Simulation summary

interstitial Hf inside the layer in free-standing monolayer 1T-HfS2 by HSE06 (remark: the same atoms are lower as another defect; such sites, shapes and spins missed their lab check) -> net spin polarization N_↑ − N_↓ in the +2 charge state 0.0 μB, net spin polarization N_↑ − N_↓ in the +1 charge state 1 μB, net spin polarization N_↑ − N_↓ in the 0 charge state 0.0 μB
amorphous form of InGaZnO₄, Zn atom (bonded to 4 O; 3.15 Å from the defect) at an O vacancy holding two H (charge 0; as two H on metals; the missing O was bonded to 3 In and 1 Zn; nearest metals In at 1.8 Å, Zn at 2.0 Å, In at 2.2 Å, In at 2.6 Å and Ga at 3.5 Å) by LAK on r2SCAN geometries (remark: such values missed their lab check; a learned potential made the glass; includes a lasting rearrangement of the glass; the sign means little, as η is near 1) -> QCC C_Q for Zn-67 -15.5 MHz
LaF₃ bulk phase (P-3c1), etch reaction LaF3(s) + HNMe2(g) → LaF2(NMe2)(g) + HF(g) by rev-vdW-DF2//r2SCAN+rVV10 (remark: only r2SCAN+rVV10 has a lab check's verdict) -> ΔE_rxn per atom removed (overall reaction) 5.38 eV
HCN adsorbed on Ir(211) by rev-vdW-DF2 (remark: this method missed its lab check on binding energies) -> adsorption free energy in the harmonic approximation at 200 °C and 10 Pa -0.82 eV, adsorption free energy in the harmonic approximation at 300 °C and 10 Pa -0.58 eV, adsorption free energy in the harmonic approximation at 400 °C and 10 Pa -0.33 eV
gas-phase electron–SiOBr collision process yielding the SiBr⁺ fragment ion, a neutral O atom and 2 free electrons by r2SCAN-D4//ωB97X-D3(BJ) (remark: not checked against measurements) -> thermochemical threshold E_th(0 K) 13.24 eV
rupture of the Al–O linkage of Al(OH)₂(H₂O)–OSi(OH)₃ (a molecular model of aluminum silicate) on reaction with HF in water, extra explicit waters: 3, etchant: 1 M, path: new group binds to the metal first by r2SCAN-D4/SMD//B3LYP-D4 (remark: this method missed its lab check; includes the metal's uptake of water; the metal may hold too few waters; forms with a further bridge, which can be much lower, were left out) -> ΔG(separated reactants → reactant complex) at 25 °C -21.3 kJ mol⁻¹, free energy of TS1 (Al–F formation with H transfer) relative to the isolated reactants at 25 °C 4.5 kJ mol⁻¹, Gibbs energy change at 25 °C from the separated reactants to the first intermediate (bond uncleaved, metal bearing a new group other than water) -54.1 kJ mol⁻¹, free energy of the hydrogen-transfer transition state TS2 with respect to the isolated reactants at 25 °C -29.5 kJ mol⁻¹, free energy of intermediate 2, with the bond unbroken and a new non-aqua ligand on the metal centre, relative to the isolated reactants at 25 °C -33.0 kJ mol⁻¹, ΔG‡ for Al-O bond cleavage via TS3 measured from the separated reactants at 25 °C -11.6 kJ mol⁻¹
La,F-codoped polar orthorhombic ZrO₂ (Pca2₁) with La on 12.5% of cation sites and F on 6.25% of anion sites, zero stress, single Zr₂₈La₄O₆₀F₄ SQS, homogeneous polarization switching via Pbcm, O ions crossing the cation planes by r2SCAN+rVV10 -> saddle-point volume per cation site 34.99 Å3, calculated band gap (at the transition state) 4.16 eV
diamond cubic Si (Fd-3m), interstitial Ge, charge +1, spin 1/2, about C3v symmetry, nucleus: Si with 4 Si at 2.35 to 2.36 Å, 4.51 Å from the atom with the most spin, mean of 3 alike by HSE06 (remark: this charge is never the stable one; probably depends on the cell's size; the isotropic part lacks core polarization) -> smallest-magnitude principal value of the ²⁹Si hyperfine tensor -58.9 MHz, intermediate-magnitude principal value of the ²⁹Si hyperfine tensor -59.1 MHz, ²⁹Si A-tensor eigenvalue of greatest magnitude -63.4 MHz